First-principles data

r²SCAN+rVV10 gives HfCl4 adsorbed on a full inhibitor layer of diethyl disulfide (bound by Et2S2 → 2 C2H5S*; 2.5 per nm²) on bare (0001) face of ruthenium (1.57 nm² supercell) (remark: it binds more strongly between the inhibitors; the inhibitors move aside, over an unknown barrier) a closest approach of the molecule's Cl to any surface Ru atom of 2.58 angstrom, a smallest separation between an Hf atom of the molecule and an S atom of an inhibitor of 2.65 angstrom, a precursor Hf height relative to the top of the undisturbed layer (highest heavy atom) of 0.2 angstrom and a total Bader charge of the adsorbed molecule of -0.18 e.